With HISS, we obtain for the (100) face of GeMg₂O₈Sn₂ [C2/m, No. 12] (d_slab = 15.0 Å) a calculated smallest direct gap of 5.392 eV. With DFT-PBEsol, we obtain for a neutral Ta vacancy in Hf3TaRu4 [P4/mmm] (32-atom cell, from the pure elements) (remark: doubtful) a formation energy of 2.03 eV. With r²SCAN+D3(BJ), we obtain for a nanosheet of MoReS₃Se [P2/m, No. 10] (3 ML) (remark: doubtful) a work function of 4.69 eV. With optB88-vdW, we obtain for La₂RhSn₄ [Amm2, No. 38] (remark: doubtful: it includes the strain energy of another functional's geometry) a formation energy of -0.58 eV/atom. With DFT (r2SCAN), we obtain for FeKO₄RbTl [I4̄, No. 82] (remark: not the ground state) a formation energy of -1.42 eV/atom. With PBEsol+SOC, we obtain for a neutral indium-site vacancy (VIn) (next to 4 P) in Al₃In₂P₂Sb₃ [Cm, No. 8] (30-atom supercell) (remark: doubtful: the moment doesn't fit the electron count, so bands are partly filled on this k-mesh) a net spin moment of the cell of 0.627 μB, a largest spin moment on one atom of 0.191 μB and a largest orbital moment on one atom, in size of 0.001 μB. Calculations on tungsten incorporated on the germanium sublattice (WGe) in As₂GeTe₄ [R3̄m, No. 166] (1 out of 4) with hybrid DFT (HSE06) (remark: doubtful: the moment doesn't fit the electron count, so bands are partly filled on this k-mesh) yield a calculated widest gap near the Fermi level of 0.312 eV, a calculated gap between filled and empty levels of 0.000 eV, a net spin moment of the cell of 3 μB and a largest spin moment on one atom of 2.031 μB. Calculations on Fe4RuCoAl6 [Cmmm] with DFT (r2SCAN) yield a magnetic moment of 0.33 μB/atom. With DFT (r2SCAN), we obtain for a neutral Ta vacancy in NaBi2TaO6 [R3] (40-atom cell) a net spin moment of the cell of 1 μB and a largest spin moment on one atom of 0.056 μB. With PBEsol+SOC, we obtain for V substituting for Ge in MgGeAs2 [I-42d] (1 in 8) a net spin moment of the cell of 0.999 μB, a largest spin moment on one atom of 1.027 μB and a largest orbital moment on one atom, in size of 0.019 μB. Calculations on Bi₂IrLiO₆ [R3, No. 146] with DFT (r2SCAN) yield a density of states within about 0.4 eV of the Fermi level of 0.446 states/eV per atom. Calculations on a neutral carbon-site vacancy (VC) (next to 6 Ta) in C₂TaZr [R3̄m, No. 166] (pure-element reservoirs, 32-atom supercell) with DFT-PBEsol yield a formation energy of 0.71 eV.